glassy InGaZnO₄, defect-free, melt-quenched sample 5
functional: HSE06 ΔSCF on r²SCAN geometries
remark: such values missed their lab check; a learned potential made the glass
shift in mean XPS binding energy difference (O 1s − In 3d), referenced to crystalline In₂O₃: 0.07 eV
change in mean [BE(O 1s) − BE(Ga 2p)] vs. crystalline β-Ga₂O₃: -0.19 eV
shift in mean XPS binding energy difference (O 1s − Zn 2p), referenced to crystalline ZnO: -0.27 eV